Computed values

According to GAM, Se-site C (CSe) (site 2 of 3) in CdCu2Se4Si (Pmn2_1, no. 31) (substituted fraction x = 1/16) has a largest single-site spin moment (m_max) of 0.007 Bohr magnetons.

According to AM05, the (010) Al2MnO8W surface (Cmmm, no. 65) (9.7 Å thick layer) has a largest single-site spin moment (m_max) of 2.692 Bohr magnetons.

At the DFT-HSE06 level, C5NTi3V3 (P4/mmm, no. 123) shows a largest single-site spin moment (m_max) of 1.236 Bohr magnetons.

At the DFT-HSE06 level, vanadium-site W (W_V) in iron orthovanadate (I-4m2, no. 119) (substituted fraction x = 1/4) (remark: doubtful) shows a largest single-site spin moment (m_max) of 4.019 Bohr magnetons.

According to DFT-r2SCAN, vanadium-site Ru (Ru_V) (site 2 of 3) in BaO8V3 (P2_1/m, no. 11) (substituted fraction x = 1/12) (remark: doubtful) has a largest single-site spin moment (m_max) of 1.067 Bohr magnetons.

According to PBEsol+SOC, Cs2F6MgMn (P4/mmm, no. 123) has a largest single-site spin moment (m_max) of 4.567 Bohr magnetons and a largest single-atom μ_orb (magnitude) of 0.000 Bohr magnetons.

At the LDA+U level, the (010) O4TiV surface (Imm2, no. 44) (9.4 Å thick layer) shows a largest single-site spin moment (m_max) of 0.879 Bohr magnetons.

At the DFT-r2SCAN level, Br17ClCs6Ti3Tl3 (I4mm, no. 107) shows a largest single-site spin moment (m_max) of 0.922 Bohr magnetons.

At the vdW-DF2 level, the (110) surface of CaV3O8 (C2/m) (4.7 Å film) shows a largest single-site spin moment (m_max) of 0.872 Bohr magnetons.

At the DFT (LDA) level, Cs2MnSe2 (Ibam, no. 72) (remark: not the ground state) shows a largest single-site spin moment (m_max) of 4.653 Bohr magnetons.

According to DFT-HSE06, Eu2O2S (P-3m1, no. 164) has a largest single-site spin moment (m_max) of 5.963 Bohr magnetons.

According to BEEF-vdW, a (110) thin film of AlCoTiV (thickness: approx. 8 Å) has a largest single-site spin moment (m_max) of 2.120 Bohr magnetons.